{"formula": "HF adsorbed on OH-terminated amorphous SiO2 (4.1 OH nm⁻²)", "case": "associative (non-dissociative) adsorption at 0.69 nm⁻²", "xc": "ωB97M-V//r2SCAN+rVV10", "remark": "the same calculation in r2SCAN+rVV10 missed its lab check; one small patch, and a learned potential made the glass; the surface is metastable, as it has a lower form", "adsorption energy E_ads (negative = exothermic) [eV]": -0.65}